Simulation summary

crystal & symmetry & functional & result \\
\hline
CuHg2InS4 (copper mercury indium sulfide) & I-4, no. 82 & HSE06 & computed least direct gap 0.67 eV \\
NiIn36Te17Se18 & P3m1, no. 156 & r2SCAN+rVV10 & bulk modulus 25 GPa \\